Computed values

triclinic Ra(NO3)2(011) surface (P-1, #2) by r2SCAN+rVV10 => surface energy 0.21 J/m^2
orthorhombic Sr3LuScO6(011) surface (Cmcm, #63) by r²SCAN => surface energy 0.89 J/m^2
BaLaPd4Ge2Si2 (P4/mmm), (102) surface by r²SCAN (remark: perhaps lowered by a distortion) => surface energy 0.92 J/m^2
FeRuP (P-62m), (20-21) surface by r²SCAN => surface energy 1.78 J/m^2